Computed values

Q: What does HSE give for Si2SbTe2Se (space group #6)?
A: The density of states within about 0.4 eV of the Fermi level is 0.187 states/eV per atom.

Task: estimate the GGA-PBEsol result for TaCoSi (space group #216).
Answer: calculated band gap 1.2 eV

Task: estimate the GGA-PBEsol result for Cd5Be3S7Te (space group #8) (uniaxial [010] strain of -2%).
Answer: volume 21 Å³/atom

Task: estimate the PET-OMat-S (machine-learned potential) result for Hf5Pt3 (space group #123).
Answer: volume 19 Å³/atom